Simulation summary

| Compound | Space group | Method | Result |
|---|---|---|---|
| CaPt3Si2 | C2/m | r²SCAN | field gradient Vzz (Ca) 1.17 ×10²¹ V/m²; field gradient's asymmetry (Ca) 0.99; quadrupole coupling size (Ca) 1.15 MHz; highest NQR line (Ca) 0.221 MHz |
| InNiY4 | F-43m, #216 | r²SCAN | colour CIELAB (L*) 79; colour CIELAB (a*) -4; colour CIELAB (b*) 0.00; colour CIELAB (C*) 4 |